Sr2ScO3F (space group P4/nmm), (100) surface, 6.0 Å film by r2SCAN meta-GGA => CBM depth below vacuum 1.13 eV
Ba3SiO5 (space group I4/mcm), Mo substituting for Si, 1 in 4 by DFT-LDA => total spin magnetic moment of the cell 2 μ_B, largest on-site spin moment 1.229 μ_B
KCuZrSe3 (space group Cmcm), As substituting for Se (3-fold site), 1 in 18 by r2SCAN+D3(BJ)+SOC (remark: doubtful: it includes the strain energy of another functional's geometry) => substitution energy E_sub 1.96 eV
Bi3GaO6 (space group P21/c, no. 14), (001) surface, film thickness 16.2 Å by HISS+SOC => computed band gap 3.12 eV
TiMoSiGe (space group Pmm2, no. 25), In_Ge, on 1 of 8 sublattice sites by OFR2 => density of states N(E) averaged over approximately EF ± 0.4 eV 0.682 states/eV per atom
ordered AlP0.8Sb0.2 (space group I-4, no. 82), (100) surface, film thickness 13.3 Å by r2SCAN+rVV10 => ionisation energy 5.12 eV
Au2Cu3AgIn8 (space group P1, no. 1) by HSE06 hybrid DFT (remark: doubtful: it includes the strain energy of another functional's geometry) => formation energy per atom -0.11 eV atom⁻¹
Ag4Al3 (space group C2/m, no. 12), (001) surface, film thickness 13.0 Å by EAM (force field) => surface energy σ 1.06 J/m^2